Computed values

DFT (r2SCAN) gives Mg2TiGeO6 (space group R3) a heat of formation of -2.77 eV per atom.
DFT (r2SCAN) predicts that tetragonal Mo8N5 (space group #115) has a heat of formation of -0.31 eV per atom.
hybrid DFT (HSE06) predicts that rhombohedral Mn15SrS16 (space group #166) has a heat of formation of -1.22 eV per atom.
DFT (r2SCAN) predicts that orthorhombic GaRu2Sm3Ge2 (space group #63) has a heat of formation of -0.70 eV per atom.
DFT (r2SCAN) predicts that GaGeSe (space group R-3m) has a heat of formation of -0.46 eV per atom.
hybrid DFT (HSE06) gives monoclinic TcCrYNaO6 (space group #4) a heat of formation of -2.32 eV per atom.
DFT (r2SCAN) gives monoclinic Zr12Si8SeS3 (space group #11) a heat of formation of -1.21 eV per atom.
r²SCAN+U+rVV10 gives orthorhombic GaVO4 (gallium vanadate) (space group #63) a heat of formation of -2.25 eV per atom.
r²SCAN+rVV10 predicts that trigonal La2RbPS2 (space group #164) has a heat of formation of -2.06 eV per atom.
DFT-PBEsol predicts that KHf4N5 (space group R-3m) has a heat of formation of -1.63 eV per atom.
hybrid DFT (HSE06) gives trigonal InScCu2O4 (space group #164) a heat of formation of -1.87 eV per atom.
HSEsol gives NaBi7Cu7RuO8Se8 (space group Pm) a heat of formation of -0.74 eV per atom.